Calculated properties

| Crystal | Case | Method | Result |
|---|---|---|---|
| gaseous Si(CH3)3(SiCl(OSiH3)2) | - | ωB97X-D3(BJ) | magnitude of the dipole moment 1.61 D |
| isolated neutral Ca–Tc diatomic system | lowest state found, positive when the dipole vector (− to +) points toward Tc | scalar-relativistic r²SCAN | net electric dipole at a pair distance of 1.2 Å 0.83 D; net electric dipole at a pair distance of 1.3 Å 0.16 D; net electric dipole at a pair distance of 1.4 Å -0.58 D; net electric dipole at a pair distance of 1.5 Å -1.32 D; net electric dipole at a pair distance of 1.6 Å -2.00 D; net electric dipole at a pair distance of 1.8 Å -4.65 D |
| an isolated pair of neutral Ca and Kr atoms | lowest electronic state found, positive if the Kr end is positive | scalar-relativistic r²SCAN | net electric dipole at a pair distance of 3.25 Å 2.32 D; net electric dipole at a pair distance of 3.5 Å 1.75 D; net electric dipole at a pair distance of 3.75 Å 1.23 D; net electric dipole at a pair distance of 4 Å 0.82 D |
| gaseous InMe(OiPr) | name: isopropoxo(methyl)indium | ωB97M-V without VV10//ωB97X-D3(BJ) | permanent electric dipole moment 1.38 D |
| isolated neutral Ne–As diatomic system | lowest state found, positive when the dipole vector (− to +) points toward As | scalar-relativistic r²SCAN | net electric dipole at a pair distance of 0.45 Å -0.95 D; net electric dipole at a pair distance of 0.5 Å -0.20 D; net electric dipole at a pair distance of 0.6 Å -3.99 D; net electric dipole at a pair distance of 0.7 Å -4.28 D; net electric dipole at a pair distance of 0.8 Å -4.31 D; net electric dipole at a pair distance of 0.9 Å -4.35 D |
| gaseous GeMe2(OMe)2 | - | PBE0-D3(BJ) | total dipole moment 0.88 D; energy of the highest occupied molecular orbital -7.59 eV; calculated E_LUMO − E_HOMO 7.32 eV; ZPVE 413.0 kJ/mol; S°(298 K) 448 J/(mol K); calculated harmonic wavenumber of the strongest IR absorption band 1115 1/cm |
| gaseous MgCl(NMe2) | - | PBE0-D3(BJ) | total dipole moment 1.82 D; energy of the highest occupied molecular orbital -5.75 eV; calculated E_LUMO − E_HOMO 4.41 eV; ZPVE 215.9 kJ/mol; S°(298 K) 352 J/(mol K); calculated harmonic wavenumber of the strongest IR absorption band 2944 1/cm |
| gaseous Co(nacnac)3 | nacnac: N,N'-dimethyl-2,4-pentanediiminato | PBE0-D3(BJ) | total dipole moment 0.19 D; energy of the highest occupied molecular orbital -4.72 eV; calculated E_LUMO − E_HOMO 4.33 eV; ZPVE 1546.3 kJ/mol; S°(298 K) 789 J/(mol K); calculated harmonic wavenumber of the strongest IR absorption band 1561 1/cm |
| gaseous SOBr | name: bromooxosulfur | ωB97M-V without VV10//ωB97X-D3(BJ) | permanent electric dipole moment 1.56 D |
| gaseous SeO | name: selenium monoxide | ωB97M-V without VV10//ωB97X-D3(BJ) | permanent electric dipole moment 2.28 D |
| gaseous Ga(SH) | name: (sulfanyl)gallium | ωB97M-V without VV10//ωB97X-D3(BJ) | permanent electric dipole moment 1.87 D |
| gaseous BMe2(dmp) | dmp: 3-dimethylaminopropyl | PBE0-D3(BJ) | total dipole moment 4.03 D; energy of the highest occupied molecular orbital -7.06 eV; calculated E_LUMO − E_HOMO 6.73 eV; ZPVE 654.2 kJ/mol; S°(298 K) 411 J/(mol K); calculated harmonic wavenumber of the strongest IR absorption band 3069 1/cm |
| gaseous GeH3Et | name: ethylgermane | ωB97M-V without VV10//ωB97X-D3(BJ) | permanent electric dipole moment 0.83 D |
| isolated neutral Mn–As diatomic system | lowest state found, positive when the dipole vector (− to +) points toward As | scalar-relativistic r²SCAN | net electric dipole at a pair distance of 0.6 Å 0.84 D; net electric dipole at a pair distance of 0.7 Å 1.74 D; net electric dipole at a pair distance of 0.8 Å 0.87 D; net electric dipole at a pair distance of 0.9 Å 0.70 D; net electric dipole at a pair distance of 1 Å -0.31 D; net electric dipole at a pair distance of 1.1 Å 0.00 D |
| gaseous RhF6 | - | PBE0-D3(BJ) | dipole moment (magnitude) 0.00 D; HOMO level -12.22 eV; calculated frontier orbital energy gap 4.05 eV; zero-point vibrational energy 39.0 kJ/mol; S°(298 K) 351 J/(mol K) |
| an isolated pair of neutral Ge and As atoms | lowest electronic state found, positive if the As end is positive | scalar-relativistic r²SCAN | net electric dipole at a pair distance of 2 Å -1.00 D |
| isolated neutral Co–Te diatomic system | lowest state found, positive when the dipole vector (− to +) points toward Te | scalar-relativistic r²SCAN | net electric dipole at a pair distance of 1.3 Å 0.03 D; net electric dipole at a pair distance of 1.4 Å -0.97 D; net electric dipole at a pair distance of 1.5 Å -1.45 D; net electric dipole at a pair distance of 1.6 Å -1.80 D; net electric dipole at a pair distance of 1.8 Å -2.38 D; net electric dipole at a pair distance of 2 Å -2.97 D |
| gaseous SiClBr2I | name: dibromochloroiodosilane | ωB97M-V without VV10//ωB97X-D3(BJ) | permanent electric dipole moment 0.37 D |
| isolated neutral Cl–Xe diatomic system | lowest state found, positive when the dipole vector (− to +) points toward Xe | scalar-relativistic r²SCAN | net electric dipole at a pair distance of 0.6 Å -1.10 D; net electric dipole at a pair distance of 0.7 Å 1.05 D; net electric dipole at a pair distance of 0.8 Å 2.13 D; net electric dipole at a pair distance of 0.9 Å 0.04 D; net electric dipole at a pair distance of 1 Å -0.45 D; net electric dipole at a pair distance of 1.1 Å -0.69 D |
| isolated neutral Li–I diatomic system | lowest state found, positive when the dipole vector (− to +) points toward I | scalar-relativistic r²SCAN | net electric dipole at a pair distance of 1.4 Å -3.98 D; net electric dipole at a pair distance of 1.5 Å -4.30 D; net electric dipole at a pair distance of 1.6 Å -4.58 D; net electric dipole at a pair distance of 1.8 Å -5.16 D; net electric dipole at a pair distance of 2 Å -5.82 D |
| gaseous Cu(OAc)2 | name: bis(acetato)copper | ωB97M-V without VV10//ωB97X-D3(BJ) | permanent electric dipole moment 0.02 D |
| gaseous TiCp2Me | name: bis(cyclopentadienyl)(methyl)titanium | ωB97M-V without VV10//ωB97X-D3(BJ) | permanent electric dipole moment 1.52 D |
| gaseous [AlMe2Cl]2 | name: chlorodimethylaluminium dimer | ωB97M-V without VV10//ωB97X-D3(BJ) | permanent electric dipole moment 0.00 D |
| gaseous [In(OtBu)]2 | - | PBE0-D3(BJ) | total dipole moment 0.00 D; energy of the highest occupied molecular orbital -5.52 eV; calculated E_LUMO − E_HOMO 4.58 eV; ZPVE 657.0 kJ/mol; S°(298 K) 559 J/(mol K); calculated harmonic wavenumber of the strongest IR absorption band 1218 1/cm |